Simulation summary

Within r2SCAN+rVV10, a surface Ru atom (bonded to O and 9 Ru, and to 2 C of the adsorbate; 1.1 Å below the adsorbate-free surface's top heavy atom) beside intact adsorbed C2H2 on Ru(0001) with a quarter monolayer of atomic oxygen adsorbed at hcp hollows in a (2×2) arrangement (coverage 0.99 per nm²) is found to have an internuclear distance of the ruthenium-oxygen bond of 2.04 Å, a minimum Ru–Ru bond length of 2.61 Å, a Ru-Ru bond length (max) of 2.82 Å and a d(Ru–C_ads) of 2.16 Å.